First-principles data

DFT-HSE06 run on Pt3B2 (R-3c) finished: electronic density of states near the Fermi level (within about 0.2 eV) = 0.111 states/eV per atom
r²SCAN+SOC run on In2Te (R-3m), at 8 GPa finished: electronic density of states near the Fermi level (within about 0.2 eV) = 0.300 states/eV per atom
rSCAN run on cubic Nb3Sn, uniaxial strain ∥ [111]: -1% finished: electronic density of states near the Fermi level (within about 0.2 eV) = 1.378 states/eV per atom
DFT (LDA) run on Ca3MgCu2 (P4/mmm), -0.5% biaxial strain in the (100) plane finished: electronic density of states near the Fermi level (within about 0.2 eV) = 0.809 states/eV per atom, elastic strain energy = 0.242 meV per atom, average in-plane stress (tensile positive) = -0.329 GPa
DFT-PBEsol run on CuGa3Y2 (Cm) finished: electronic density of states near the Fermi level (within about 0.2 eV) = 0.639 states/eV per atom, G_VRH = 57.94 GPa, Hill Young's modulus E_H = 141.8 GPa, direction-averaged Drude plasma frequency = 3.386 eV, ρ_0λ averaged over transport directions = 16.93 10⁻¹⁶ Ω m², Poisson's ratio (Voigt–Reuss–Hill average) = 0.224
DFT-PBEsol run on AgMgO6Se2 (C2/m), +2.4% strain along the [100] axis, no transverse cell relaxation finished: electronic density of states near the Fermi level (within about 0.2 eV) = 0.233 states/eV per atom, elastic strain energy = 0.957 meV per atom, uniaxial stress (tension positive) = 0.877 GPa
DFT-r2SCAN run on WPt2 (Immm), at 8 GPa finished: electronic density of states near the Fermi level (within about 0.2 eV) = 0.520 states/eV per atom, mean carrier speed at the Fermi energy = 6.003 10⁵ m/s
DFT-PBEsol run on IrNiRhTa (Pmmm) finished: electronic density of states near the Fermi level (within about 0.2 eV) = 0.795 states/eV per atom, mean carrier speed at the Fermi energy = 2.885 10⁵ m/s, G_VRH = 148.3 GPa, Hill Young's modulus E_H = 380.7 GPa, direction-averaged Drude plasma frequency = 4.392 eV, ρ_0λ averaged over transport directions = 9.809 10⁻¹⁶ Ω m²